Simulation summary

| formula | system | theory | remark | result |
|---|---|---|---|---|
| breaking of the Si-Ge bond in a cluster model of SiGe, Si(GeH$_{3}$)(OH)$_{2}$-GeH$_{3}$, on reaction with OH⁻ in the aqueous phase | no further explicit waters, etchant at 1 mol/L, associative path | DLPNO-CCSD(T)/CBS//B3LYP-D4 plus ωB97M-V/SMD solvation | this method missed its lab check; with so few waters the separated reactants lie too high, so the etchant seems too reactive | complexation free energy at 25 °C (reactant complex minus separated reactants) -59.4 kJ/mol; Gibbs energy of activation for TS1 measured from the separated reactants (Si-O formation and H transfer, 25 °C) 2.4 kJ/mol; Gibbs free energy at 25 °C of adduct intermediate Int1 referenced to the infinitely separated reactants -55.5 kJ/mol; ΔG of the second intermediate vs. separated reactants (bond broken, new group bound to the center, 25 °C) -94.1 kJ/mol; TS3 free energy referenced to the free reactants (H transfer, 25 °C) -74.1 kJ/mol; ΔG of the product complex vs. separated reactants (25 °C) -137.3 kJ/mol |
| Si–N bond-breaking reaction of Si(NH$_{2}$)(OH)$_{2}$-NHSiH$_{3}$ (a cluster representing silicon nitride) with HF and H$_{3}$PO$_{4}$ in water | 3 further explicit waters, etchant at 1 mol/L, its parts already together, associative path | ωB97M-V/C-PCM//B3LYP-D4 | this method missed its lab check | complexation free energy at 25 °C (reactant complex minus separated reactants) -10.1 kJ/mol; G(TS1) − G(separated reactants) for Si–O formation at 25 °C 18.3 kJ/mol; Gibbs free energy at 25 °C of adduct intermediate Int1 referenced to the infinitely separated reactants -5.5 kJ/mol; ΔG‡(TS2, H transfer) measured from the separated reactants at 25 °C 6.6 kJ/mol; second-intermediate free energy referenced to the free reactants (adduct, 25 °C) -28.9 kJ/mol; Gibbs free energy of TS3 (Si–F bond formation with H transfer) relative to the separated reactants at 25 °C 1.5 kJ/mol |
| the aqueous cleavage of the Si-N bond of SiCl(OH)2-NHSiH3 (a cluster model of nitride with leftover Cl) by OH⁻ with N(CH3)4⁺ | 3 further explicit waters, etchant at 1 mol/L, its parts already together, associative path | ωB97M-V/SMD//B3LYP-D4 | this method missed its lab check | complexation free energy at 25 °C (reactant complex minus separated reactants) -34.6 kJ/mol; Gibbs energy of activation for TS1 measured from the separated reactants (Si-O formation and H transfer, 25 °C) 24.4 kJ/mol; Gibbs free energy at 25 °C of adduct intermediate Int1 referenced to the infinitely separated reactants -37.5 kJ/mol; ΔG‡(TS2, H transfer) measured from the separated reactants at 25 °C 34.6 kJ/mol; second-intermediate free energy referenced to the free reactants (adduct, 25 °C) 7.0 kJ/mol; free energy at 25 °C of the third activated complex (cleavage of the Si-N bond) with the separated reactants taken as zero 11.6 kJ/mol |
| water attack on SiH(OH)$_{2}$-H with Si–H bond rupture in aqueous media | 3 further explicit waters, in pure water, associative path | r2SCAN-D4/SMD//B3LYP-D4 | this method missed its lab check | complexation free energy at 25 °C (reactant complex minus separated reactants) 6.7 kJ/mol; Gibbs free energy change for forming the intermediate adduct from the separated reactants at 25 °C 69.5 kJ/mol; relative Gibbs energy of TS2 (Si-H cleavage and H transfer, 25 °C, separated reactants = 0) 77.4 kJ/mol; ΔG of the product complex vs. separated reactants (25 °C) -86.5 kJ/mol |
| aqueous cleavage of the Si-O bond of Si(OH)3-OPO(OH)2 (a cluster model of phosphosilicate glass) by HF with H3PO4 | 3 further explicit waters, etchant at 1 mol/L, its parts already together, associative path | ωB97M-V/C-PCM//B3LYP-D4 | this method missed its lab check | complexation free energy at 25 °C (reactant complex minus separated reactants) 5.9 kJ/mol; relative Gibbs free energy of TS1 (Si-F bond forming and 2 H transfers, 25 °C, separated reactants set to zero) 51.4 kJ/mol; Gibbs free energy change for forming the intermediate adduct from the separated reactants at 25 °C -3.0 kJ/mol; ΔG(isolated reactants → transition state 2) for cleavage of the Si–O bond at 25 °C 2.7 kJ/mol; ΔG of the product complex vs. separated reactants (25 °C) -23.3 kJ/mol |
| breaking of the Zr-O bond in a cluster model of ZrO$_{2}$, Zr(OH)$_{3}$-OZr(OH)$_{3}$, on reaction with H$_{3}$PO$_{4}$ in the aqueous phase | 6 further explicit waters, etchant at 1 mol/L, a path on which the metal first binds the new group | ωB97M-V/C-PCM//B3LYP-D4 | this method missed its lab check; includes the metal's uptake of water; the metal may hold too few waters; forms with a further bridge, which can be much lower, were left out | complexation free energy at 25 °C (reactant complex minus separated reactants) -147.1 kJ/mol; G(TS1) − G(separated reactants) for Zr–O formation at 25 °C -109.2 kJ/mol; ΔG(INT) relative to isolated reactants (bond unbroken, new metal-bound group other than H₂O, T = 25 °C) -157.5 kJ/mol; ΔG(isolated reactants → transition state 2) for cleavage of the Zr–O bond at 25 °C -88.9 kJ/mol; ΔG of the product complex vs. separated reactants (25 °C) -158.3 kJ/mol |
| Si–N bond cleavage in Si(NH$_{2}$)$_{3}$-NH$_{2}$ (silicon nitride cluster model) via acid hydrolysis with aqueous H$_{3}$O⁺ | 4 further explicit waters, etchant at 1 mol/L, associative path | LC-ωPBE-D3(BJ)/SMD//B3LYP-D4 | this method missed its lab check | complexation free energy at 25 °C (reactant complex minus separated reactants) -31.5 kJ/mol; G(TS1) − G(separated reactants) for Si–O formation at 25 °C -10.7 kJ/mol; second-intermediate free energy referenced to the free reactants (adduct, 25 °C) -18.9 kJ/mol; relative free energy ΔG of the adduct INT3 at 25 °C with the separated reactants as reference -97.3 kJ/mol; G$_{rel}$ of the 4th intermediate (adduct, 25 °C, separated reactants as reference) -99.1 kJ/mol; Gibbs free energy change at 25 °C on going from the separated reactants to transition state 4 (breaking of the Si-N bond) -57.8 kJ/mol |
| Si-H bond oxidation of Si(OH)$_{3}$-H by H$_{2}$O$_{2}$/HCl in water | 3 further explicit waters, etchant at 1 mol/L, its parts already together, multistep oxidation | LC-ωPBE-D3(BJ)/SMD//B3LYP-D4 | this method missed its lab check | complexation free energy at 25 °C (reactant complex minus separated reactants) 20.1 kJ/mol; relative Gibbs free energy of TS1 (Si-O bond forming and 2 H transfers, 25 °C, separated reactants set to zero) 64.6 kJ/mol; Gibbs free energy change for forming the intermediate adduct from the separated reactants at 25 °C 50.0 kJ/mol; relative Gibbs free energy of transition state 2 vs. separated reactants, H–O bond forming, Si–H and O–O bonds breaking and 2 H transfers, at 25 °C 126.4 kJ/mol; ΔG of the product complex vs. separated reactants (25 °C) -444.3 kJ/mol |
| hydrolytic Ge–N bond scission by H2O in aqueous solution (oxidised germanium nitride surface modelled as a GeF$_{3}$-NH$_{2}$ cluster) | 3 further explicit waters, in pure water, associative path | LC-ωPBE-D3(BJ)/SMD//B3LYP-D4 | this method missed its lab check | complexation free energy at 25 °C (reactant complex minus separated reactants) 27.7 kJ/mol; Gibbs free energy at 25 °C of adduct intermediate Int1 referenced to the infinitely separated reactants -19.2 kJ/mol; ΔG‡(TS2, H transfer) measured from the separated reactants at 25 °C -17.0 kJ/mol; second-intermediate free energy referenced to the free reactants (adduct, 25 °C) -24.1 kJ/mol; ΔG(separated reactants → TS3) at 25 °C with 2 H transfers in TS3 -19.8 kJ/mol; relative free energy ΔG of the adduct INT3 at 25 °C with the separated reactants as reference -53.7 kJ/mol |
| Si-N bond breaking by H2O (aqueous, Si3N4 cluster model SiF$_{3}$-NHSiH$_{3}$) | 4 further explicit waters, in pure water, associative path | ωB97M-V/C-PCM//B3LYP-D4 | this method missed its lab check | complexation free energy at 25 °C (reactant complex minus separated reactants) 28.6 kJ/mol; Gibbs free energy at 25 °C of adduct intermediate Int1 referenced to the infinitely separated reactants 21.8 kJ/mol; second-intermediate free energy referenced to the free reactants (adduct, 25 °C) 22.3 kJ/mol; TS3 free energy referenced to the free reactants (H transfer, 25 °C) 19.1 kJ/mol; relative free energy ΔG of the adduct INT3 at 25 °C with the separated reactants as reference -5.7 kJ/mol; ΔG of the product complex vs. separated reactants (25 °C) -37.4 kJ/mol |
| hydrolytic cleavage of the silicon–nitrogen bond of the SiBN model compound SiF$_{3}$-NHBH$_{2}$ by H$_{3}$O⁺ in aqueous acid | 3 further explicit waters, etchant at 1 mol/L, associative path | ωB97M-V/C-PCM//B3LYP-D4 | this method missed its lab check; probably too high, as the hydronium must stay beside the bond | complexation free energy at 25 °C (reactant complex minus separated reactants) 43.7 kJ/mol; G(TS1) − G(separated reactants) for Si–O formation at 25 °C 74.9 kJ/mol; Gibbs free energy at 25 °C of adduct intermediate Int1 referenced to the infinitely separated reactants 73.7 kJ/mol; ΔG$_{TS2}$ relative to the free reactants (Si-O bond forming, T = 25 °C) 113.0 kJ/mol; second-intermediate free energy referenced to the free reactants (adduct, 25 °C) 95.6 kJ/mol; TS3 free energy referenced to the free reactants (H transfer, 25 °C) 93.4 kJ/mol |
| Si-O bond-breaking step in the aqueous etch of Si(CH$_{3}$)(OH)$_{2}$-OSiH$_{3}$ (low-k organosilicate glass cluster model) by two HF | 3 further explicit waters, etchant at 1 mol/L, its parts already together, associative path | ωB97M-V/SMD//B3LYP-D4 | this method missed its lab check | complexation free energy at 25 °C (reactant complex minus separated reactants) 22.9 kJ/mol |
| breaking of the Ti-O bond in a cluster model of TiO$_{2}$, Ti(OH)$_{3}$-OTi(OH)$_{3}$, on reaction with HBr in the aqueous phase | 3 further explicit waters, etchant at 1 mol/L, its parts already together, a path on which the metal first binds the new group | ωB97M-V/SMD//B3LYP-D4 | this method missed its lab check; includes the metal's uptake of water; the metal may hold too few waters; forms with a further bridge, which can be much lower, were left out | complexation free energy at 25 °C (reactant complex minus separated reactants) -36.5 kJ/mol; G(TS1) − G(separated reactants) for Ti–Br formation at 25 °C 3.0 kJ/mol; ΔG(INT) relative to isolated reactants (bond unbroken, new metal-bound group other than H₂O, T = 25 °C) -5.1 kJ/mol; ΔG of the product complex vs. separated reactants (25 °C) 6.4 kJ/mol |
| aqueous-phase reaction of Si(OH)$_{2}$F-OH with F⁻ that breaks the Si–O bond | 3 further explicit waters, etchant at 1 mol/L, associative path | DLPNO-CCSD(T)/CBS//B3LYP-D4 plus ωB97M-V/SMD solvation | this method missed its lab check | complexation free energy at 25 °C (reactant complex minus separated reactants) 6.9 kJ/mol; Gibbs free energy change for forming the intermediate adduct from the separated reactants at 25 °C 1.4 kJ/mol; ΔG of the product complex vs. separated reactants (25 °C) 19.1 kJ/mol |
| Si–N bond-breaking reaction of Si(NH$_{2}$)(OH)$_{2}$-NH$_{2}$ (a cluster representing silicon nitride) with HF and HCl in water | 3 further explicit waters, etchant at 1 mol/L, its parts already together, associative path | LC-ωPBE-D3(BJ)/SMD//B3LYP-D4 | this method missed its lab check | complexation free energy at 25 °C (reactant complex minus separated reactants) -36.3 kJ/mol; Gibbs energy of activation for TS1 measured from the separated reactants (Si-F formation and H transfer, 25 °C) -14.0 kJ/mol; Gibbs free energy at 25 °C of adduct intermediate Int1 referenced to the infinitely separated reactants -58.5 kJ/mol; free energy of the second transition state (2 hydrogen transfers) with respect to the isolated reactants at 25 °C -49.9 kJ/mol; second-intermediate free energy referenced to the free reactants (adduct, 25 °C) -52.4 kJ/mol; ΔG(separated reactants → TS3) at 25 °C with 3 H transfers in TS3 -47.3 kJ/mol |
| the aqueous cleavage of the Si-O bond of SiF3-OSi(OH)3 (a cluster model of SiO2) by water | no further explicit waters, etchant at 1 mol/L, associative path | PBE0-D3(BJ)/SMD//B3LYP-D4 | this method missed its lab check | complexation free energy at 25 °C (reactant complex minus separated reactants) 3.7 kJ/mol; G(TS1) − G(separated reactants) for Si–O formation at 25 °C 25.2 kJ/mol; Gibbs free energy at 25 °C of adduct intermediate Int1 referenced to the infinitely separated reactants 20.4 kJ/mol; ΔG‡(TS2, H transfer) measured from the separated reactants at 25 °C 112.3 kJ/mol; second-intermediate free energy referenced to the free reactants (adduct, 25 °C) 43.1 kJ/mol; free energy at 25 °C of the third activated complex (cleavage of the Si-O bond) with the separated reactants taken as zero 44.3 kJ/mol |